crystal; symmetry; system; method; remark; result
TaTiRu2; P4/mmm; +3% biaxial strain in the (100) plane, other dimensions held; GGA-PBE; -; DOS near EF (about ±0.2 eV) 0.864 states/eV per atom
cubic ordered Mg0.5Cd0.5Ag; Fm-3m, No. 225; -; GGA-PBE; -; "DOS near EF (about ±0.2 eV) 0.273 states/eV per atom; average Fermi velocity 13.58 10⁵ m/s"
orthorhombic BiSn; Cmce, No. 64; -1.5% [010] uniaxial strain; GGA-PBE; -; "DOS near EF (about ±0.2 eV) 0.547 states/eV per atom; E(ε) − E(0) 1.334 meV atom⁻¹; uniaxial stress (tension positive) -0.944 GPa"
L11 CuNi; -; pressurized to 1.5 GPa; GGA-PBE; doubtful; "DOS near EF (about ±0.2 eV) 0.871 states/eV per atom; spin polarization near EF -21.95 %"
tetragonal Cu4TlS3; P4/mmm, No. 123; -; GGA-PBE; -; DOS near EF (about ±0.2 eV) 0.488 states/eV per atom
trigonal InAuSe2; P3m1, No. 156; -; PW91; -; DOS near EF (about ±0.2 eV) 0.193 states/eV per atom
tetragonal TiWO4; I-4m2, No. 119; -; r²SCAN; -; DOS near EF (about ±0.2 eV) 0.304 states/eV per atom
WRuIrCo; Pmmm; -0.75% uniaxial strain along [100]; revPBE; -; "DOS near EF (about ±0.2 eV) 0.512 states/eV per atom; average Fermi velocity 4.750 10⁵ m/s"
hexagonal PbTaSe2; P-6m2, No. 187; -3% [11-20] uniaxial strain; DFT-LDA; -; "DOS near EF (about ±0.2 eV) 0.400 states/eV per atom; average Fermi velocity 5.057 10⁵ m/s; uniaxial stress (tension positive) -4.311 GPa"
PbZrPBr; -; 2D slab, ε_biax = +2.4% in plane; GGA-PBE; -; "DOS near EF (about ±0.2 eV) 0.440 states/eV per atom; E(ε) − E(0) 8.701 meV atom⁻¹; mean normal membrane stress (tension positive) 1.900 N/m"
hexagonal PtHf3; P63/mmc, No. 194; pressurized to 10 GPa; GGA-PBE; -; DOS near EF (about ±0.2 eV) 0.946 states/eV per atom
trigonal NbTi2CAs2; P3m1, No. 156; -; GGA-PBEsol; -; DOS near EF (about ±0.2 eV) 0.653 states/eV per atom
tetragonal Zr2Nb2N3; I4/mmm, No. 139; +2.4% [110] uniaxial strain; GGA-PBE; -; "DOS near EF (about ±0.2 eV) 0.473 states/eV per atom; E(ε) − E(0) 6.720 meV atom⁻¹; uniaxial stress (tension positive) 6.991 GPa"
PtNiSi2; Pmc21; -; vdW-DF-cx; -; DOS near EF (about ±0.2 eV) 0.255 states/eV per atom
δ-Ni2Al3; -; -0.8% [0001] uniaxial strain; GGA-PBE; -; "DOS near EF (about ±0.2 eV) 0.269 states/eV per atom; E(ε) − E(0) 0.778 meV atom⁻¹; uniaxial stress (tension positive) -2.287 GPa"
trigonal SnPdNiAu; P3m1, No. 156; (11-20) in-plane biaxial strain of +2.4%; GGA-PBE; -; "DOS near EF (about ±0.2 eV) 0.527 states/eV per atom; average Fermi velocity 4.582 10⁵ m/s; E(ε) − E(0) 4.193 meV atom⁻¹; avg. in-plane stress (+ = tension) 1.109 GPa"